a-SiO2 with 4.1 OH/nm², etch step (*O)SiF3 + HF(g) + HF(g) → *OH + HF(g) + SiF4(g) (HF breaking the last Si-O back bond, with a second HF as the proton's relay; once the site has reacted with 2 HF), initial bond lengths at one Si site: Si–F 1.57, 1.57, 1.57 Å, Si–O 1.59 Å, cell area 1.45 nm² / r2SCAN+rVV10 (remark: this method missed its lab check on barriers; a higher saddle may lie on the way; a lower path may exist; one patch of a glass that a learned potential made; one site of one small amorphous model; the surface is metastable, as it has a lower form) / ΔE‡ relative to the adsorbed state: 1.27 eV / transition-state energy vs. reactants at infinite separation: -0.13 eV / energy barrier of the back reaction from the adsorbed products: 0.68 eV / overall barrier height with desorption, max(Ej − Ei) for state j after state i: 1.32 eV
(111) surface of silicon with one H atop every top-layer Si atom, etch step F2(g) → F (on its neighbour Si and a further Si) + F (on the site's own Si), with the surface's Si-Si parted (the first reaction of F2 near the Si-Si back bond of (*Si)3SiH), surface unit cell of 1.15 nm² / r2SCAN+rVV10 (remark: this method missed its lab check on barriers; another bond may react more easily; no saddle was found) / Ea from the initial state of the path: 0.00 eV